First-principles data

1. elementary step Si₂Cl₆* → 2SiCl₃* on CoSi₂(110) (Co/Si-terminated): rev-vdW-DF2 (remark: not checked against measurements) reaction energy E_rxn, non-interacting separate adsorbates -1.60 eV
2. non-crystalline GeSe, reaction Ge-Se + H2O → Ge-OH + H-Se of one molecule with one Ge-Se bond, 2 typical bonds, averaged: PBE0-D3(BJ) on r2SCAN+rVV10 geometries (remark: the same calculation in r2SCAN+rVV10 missed its lab check on reaction energies; a learned potential made the glass; many such bonds gave no path) energy of reaction from the separated gas molecule and glass, negative when energetically favored 1.07 eV
3. otherwise bare In₀.₅Ga₀.₅As(110), reaction H* + H* → H2(g) (recombinative desorption) at two bonded surface atoms (Ga-H and As-H), 1.46 nm² supercell: HSE06-D3(BJ)//r2SCAN+rVV10 (remark: not checked against measurements; one random arrangement of the alloy) reaction energy to the separated products 0.13 eV, ΔE_rxn (adsorbed products, before desorption) 0.02 eV, product desorption energy 0.11 eV
4. the reaction Al(hfac)(CH3)* → Al(hfac)* + CH3* on Rh(100), hfac: hexafluoroacetylacetonate: r2SCAN+rVV10//rev-vdW-DF2 (remark: this method puts whole depositions too far uphill) reaction energy E_rxn, non-interacting separate adsorbates 0.36 eV
5. CH₃NC(CH₂)N* → CH₂CN* + CH₃N* on Al-terminated NiAl(100): rev-vdW-DF2 (remark: not checked against measurements) reaction energy E_rxn, non-interacting separate adsorbates 0.29 eV
6. otherwise H-covered Si(110), reaction I* + H* → HI(g) (recombinative desorption) at two top atoms that face each other across a trough (Si-I and Si-H), 1.25 nm² cell: rev-vdW-DF2//r2SCAN+rVV10 (remark: not checked against measurements) reaction energy to the separated products 3.11 eV
7. reaction Sc(Me-amd)2* → Sc(Me-amd)* + Me-amd* on Sc/Si-terminated ScSi(010) (axes c < a < b), Me-amd: N,N'-dimethylacetamidinate: rev-vdW-DF2 (remark: this method puts whole depositions too far uphill) reaction energy E_rxn, non-interacting separate adsorbates 1.28 eV
8. CH₃NH(ads) → CH₃(ads) + NH(ads) on Mo/Si-terminated t-MoSi₂(110): RPBE//rev-vdW-DF2 (remark: not checked against measurements) reaction energy E_rxn, non-interacting separate adsorbates -0.37 eV
9. otherwise bare AlN(101̄0), reaction NH2* + H* → NH* + H2(g) (elimination from an adsorbed fragment; the group's H leaves with the other site's H) at two bonded surface atoms (Al-NH2 and N-H), 1.23 nm² supercell: r2SCAN+rVV10 (remark: not checked against measurements; the initial surface has a lower form; the surface rearranged as it relaxed) ΔE_rxn (separated products, best site found) 3.94 eV
10. otherwise hydrogen-terminated diamond(110), reaction Cl* + H* → HCl(g) (recombinative desorption) at two bonded surface atoms (C-Cl and C-H), 1.07 nm² supercell: HSE06-D3(BJ)//r2SCAN+rVV10 (remark: not checked against measurements) reaction energy to the separated products 2.58 eV, ΔE_rxn (adsorbed products, before desorption) 2.39 eV, product desorption energy 0.19 eV
11. non-crystalline GeO₂, reaction Ge-O + NH3 → Ge-NH2 + H-O of one molecule with one Ge-O bond, one chosen typical bond, 1.76 Å, Ge under attack bonded to O at 1.74, 1.75, 1.76, 1.77 Å, leaving O with 2 Ge inclined 126° to the bond: r2SCAN on r2SCAN+rVV10 geometries (remark: the same calculation in r2SCAN+rVV10 missed its lab check on reaction energies; a learned potential made the glass; other bonds change too; the attacked bond doesn't fully break) energy of reaction from the separated gas molecule and glass, negative when energetically favored 0.25 eV
12. CHC(CF₃)O(ads) → CC(CF₃)O(ads) + H(ads) on the Ir(100) surface: optB88-vdW//rev-vdW-DF2 (remark: not checked against measurements) reaction energy E_rxn, non-interacting separate adsorbates 0.31 eV
13. a-C:H network whose H atomic fraction is 36% (represented by C₉₆H₅₄), reaction C=C + NH3 → C(NH2)-CH of one molecule with one C=C bond, at one 1.35 Å bond picked for a low transition state and for a low product, with the attacked C bonded to 1 H and 2 C, and the double bond's other C to 1 H and 2 C at angles of 118° and 126° to the bond: PBE0-D3(BJ) on r2SCAN+rVV10 geometries (remark: the same calculation in r2SCAN+rVV10 missed its lab check on reaction energies; the glass is a bond-switching model) energy of reaction from the separated gas molecule and glass, negative when energetically favored -1.09 eV
14. hydrogen-free a-SiOC containing 9 at.% carbon (Si₄₂C₁₀O₆₄ cell), reaction Si-C + H2S → Si-SH + H-C of one molecule with one Si-C bond, local environment of one typical 1.93 Å bond: 2 O and 2 C around the attacked Si, 4 Si around the leaving C, whose remaining bonds make 108°, 111° and 127° with that bond: r2SCAN+rVV10 (remark: this method missed its lab check on reaction energies; the glass is a bond-switching model) energy of reaction from the separated gas molecule and glass, negative when energetically favored 0.58 eV
15. non-crystalline MgAl₂O₄, reaction Al-O + HF → Al-F + H-O of one molecule with one Al-O bond, for cleavage of an individual 1.84 Å Al–O bond chosen for a low-lying transition state, target Al bearing 5 O, departing O shared by 2 Al and 1 Mg at 94° and 141° to that bond: PBE0-D3(BJ) on r2SCAN+rVV10 geometries (remark: the same calculation in r2SCAN+rVV10 missed its lab check on reaction energies; a learned potential made the glass; other bonds change too; the search is unsure in glasses with a metal; the attacked bond doesn't fully break) energy of reaction from the separated gas molecule and glass, negative when energetically favored -1.26 eV
16. elementary step cyclo[CH(SiI₃)CHCHCHCH]* → cyclo[CH(SiI₂)CHCHCHCH]* + I* on NiSi(010) with mixed Ni/Si termination (lattice setting b < a < c): rev-vdW-DF2 (remark: not checked against measurements; a bond is so stretched that an adsorbate may be little more than its pieces) reaction energy E_rxn, non-interacting separate adsorbates -1.61 eV
17. amorphous LaAlO3, reaction Al-O + CH3OH → Al-OCH3 + H-O of one molecule with one Al-O bond, at one 1.75 Å bond picked as typical, with the attacked Al bonded to 4 O, and the leaving O to 2 Al and 2 La at angles of 85°, 121° and 126° to the bond: PBE0-D3(BJ) on r2SCAN+rVV10 geometries (remark: the same calculation in r2SCAN+rVV10 missed its lab check on reaction energies; a learned potential made the glass; other bonds change too; the search is unsure in glasses with a metal; the attacked bond doesn't fully break) energy of reaction from the separated gas molecule and glass, negative when energetically favored 2.30 eV
18. slab of Ge(111) whose top-layer atoms are each capped with one H, etch step (*Ge)GeHF2 → *GeF + GeHF(g) (GeHF leaving), cell area 1.25 nm²: HSE06-D3(BJ)//r2SCAN+rVV10 with a ωB97M-V cluster correction (remark: r2SCAN+rVV10 missed its lab check on desorption) reaction energy to separated products 1.83 eV
19. bare Nb(110), reaction WF6 → WF5* + F* (dissociative adsorption), 1.23 nm² cell: RPBE//r2SCAN+rVV10 (remark: not checked against measurements; other bonds change too) reaction energy from separated reactants to product -3.05 eV
20. SiH₃Cl* → SiH₂Cl* + H* on F-precovered, Si-terminated tetragonal WSi₂(112) (12.1 F/nm²), supercell area of 1.24 nm²: optB88-vdW//rev-vdW-DF2 (remark: not checked against measurements; the surface itself rearranges; an adsorbed state may be short-lived; the layer rearranges into a higher form than its reference, and a lower one may exist; the layer has a lower arrangement that the search missed; the search may have missed a lower arrangement of the layer; may include a further rebuilding of the surface) reaction energy E_rxn, non-interacting separate adsorbates -0.45 eV
21. the reaction C2H2* → 2 CH* on Al/Cu-terminated θ-CuAl2(101): r2SCAN+rVV10//rev-vdW-DF2 (remark: not checked against measurements) reaction energy E_rxn, non-interacting separate adsorbates 0.80 eV
22. bare (101̄0) surface of GaN, etch step PF3(g) → F (on 1 Ga) + PF2 (on 1 Ga and 1 N), with the surface's Ga-N formed, and Ga-N parted (PF3 breaking its P-F bond), cell area 0.99 nm²: HSE06-D3(BJ)//r2SCAN+rVV10 (remark: not checked against measurements) product energy relative to the separated reactants -2.21 eV
23. uncovered Ta(110) surface, reaction TaCl5 → TaCl4* + Cl* (dissociative adsorption), 1.23 nm² supercell: RPBE//r2SCAN+rVV10 (remark: not checked against measurements; other bonds change too) reaction energy from separated reactants to product -3.28 eV
24. the reaction AlHCl2* → AlCl2* + H* on Al/Cu-terminated η2-CuAl(001) (axes b < c < a): r2SCAN+rVV10//rev-vdW-DF2 (remark: this method puts whole depositions too far uphill) reaction energy E_rxn, non-interacting separate adsorbates 0.31 eV